Simulation summary

With DFT-HSE06, we obtain for Zr₂NbCo₂ (space group #71) a min. optical phonon freq. at Γ (imag. as negative) of 116.9 cm-1.
Calculations on TaPt2Al (space group P4/mmm) with DFT-PBEsol yield a min. optical phonon freq. at Γ (imag. as negative) of 84.05 cm-1.
Calculations on scrutinyite (PbO₂) (strained +1.2% in shear between [001] and [100]) with DFT-r2SCAN yield a min. optical phonon freq. at Γ (imag. as negative) of 82.44 cm-1.
Calculations on Al2InGaPSb3 (space group Amm2) with PET-MAD-S 1.6 (machine-learned potential) yield a min. optical phonon freq. at Γ (imag. as negative) of 28.35 cm-1.